With DFT (LDA), we obtain for Ba2ZnF6 (P-3m1) (remark: doubtful: it includes the strain energy of another functional's geometry) an energy of formation of -3.57 eV/atom.